cubic BN (F-43m) with Si on 6.25% of the N sites (5.3×10²¹ cm⁻³), periodic array of neutral dopants, at the undoped r2SCAN lattice, site symmetry -43m, no spin-orbit coupling by TASK on r2SCAN geometries (remark: not checked against measurements; another form is close in energy, and other methods may prefer it; its carriers are neither clearly free nor bound; the valence band edge is ill-defined) → calculated average minority-spin Si p-level energy in the gap above the valence-band edge 1.80 eV, calculated minority-spin Si p in-gap band minimum relative to the VBM 1.46 eV, calculated maximum energy of the minority-spin Si p-derived gap states above the VBM 2.36 eV, occupancy of the minority-spin in-gap Si p level 81 %, fraction of the minority-spin Si p in-gap state localized on Si 28 %